Calculated properties

Ni2GeO4 (Fd-3m) by PBEsol+DMFT at 600 K → relative contribution of one type of magnetic ion to the states at the poorer band edge (DMFT) 0.00 %
Ni5GeO4(BO3)2 (Pnma), double counting: following, bands: r2scan, kelvin: 600 by r2SCAN+DMFT at 600 K → relative contribution of one type of magnetic ion to the states at the poorer band edge (DMFT) 0.00 %